Calculated properties

Q: What does r²SCAN+rVV10 give for PtS6Sn2 in P-3m1?
A: The B0 is 41 GPa.

Q: What does optB86b-vdW give for PbHgSTe in I-4m2?
A: The density of states N(E) averaged over approximately EF ± 0.2 eV is 0.320 states/eV per atom.

Task: estimate the LDA result for C6H3I2NO3 in P-1 (remark: doubtful: it includes the strain energy of another functional's geometry).
Answer: formation energy per atom -0.19 eV per atom

Q: What does GGA-PBEsol give for CrFe5Ga2 in I4/mmm (remark: without LO-TO splitting)?
A: The ω_max(Γ) is 297 cm^-1.